* ZrPtAg [I4mm]: HSE06 density of electronic states g(E) within roughly 0.2 eV on either side of the Fermi level 0.295 states/eV per atom, mean magnitude of the group velocity on the Fermi surface 6.500 10⁵ m/s, VRH shear modulus G 62.64 GPa, VRH Young's modulus 165.2 GPa, elastic stiffness coefficient c11 210.8 GPa, elastic stiffness coefficient c12 156.4 GPa
* dititanium carbide [Cmcm], lattice parameters set to Ti2O values: r2SCAN density of electronic states g(E) within roughly 0.2 eV on either side of the Fermi level 0.538 states/eV per atom, ħω_p (directional average) 3.819 eV, ρ0λ averaged over transport directions 12.49 10⁻¹⁶ Ω m²